First-principles data

Au2Ca (space group I4/mmm), wavelength: 633, thickness: 10; DFT-PBEsol; least plasma energy over polarisations: 4.37 eV; ratio of the second-greatest to the greatest of the three principal plasma energies: 0.75; width of the clear window above the lowest plasmon: 0.00 eV; reflectance at 633 nm: 68 %; plasmonic quality −ε1/ε2 at 633 nm: 0.35; lightness L*: 86